bare monoclinic HfO2(-111), surface O atom (bonded to 2 Hf, and to Si of the adsorbate; 0.1 Å above the adsorbate-free surface's top heavy atom) beside reacted SiMe3F (split into C3H9Si (on O) and F (on Hf)), coverage 0.76 per nm²; r2SCAN ΔSCF on r2SCAN+rVV10 geometries (remark: its lab check passed, but had no case like this; other products may be lower); O 1s binding energy (referenced to the vacuum level of the adsorbate-free surface, calibrated to one measured line): 536.31 eV; O 1s BE shift from the substrate signal: 0.82 eV; initial-state O 1s chemical shift referenced to the substrate signal: 0.18 eV; final-state component of the O 1s CLS (referenced to the substrate line): 0.64 eV
α-cristobalite SiO2(101) with 4.9 single silanols per nm², surface O atom (bonded to Si, and to Ni of the adsorbate; accepting an H bond from O; level with the adsorbate-free surface's top heavy atom) beside the adsorbed product of the step O-Ni(C5H5)* + H2S → O-Ni(SH)* + CpH (earlier: NiCp2 binds at O-H and loses Cp as CpH), coverage 0.61 per nm²; PBEsol ΔSCF on r2SCAN+rVV10 geometries (remark: its lab check passed, but had no case like this; the product may have lower forms); O 1s binding energy (referenced to the vacuum level of the adsorbate-free surface, calibrated to one measured line): 536.81 eV; O 1s BE shift from the substrate signal: -1.14 eV